Calculated properties

Q: What does DD-RSH-CAM with spin-orbit coupling give for AlCuS<sub>4</sub>Zn<sub>2</sub> in I-42m?
A: The computed band gap is 3.93 eV.

Task: estimate the DFT-r2SCAN result for Sc17B36Te in R-3m.
Answer: formation energy -0.79 eV per atom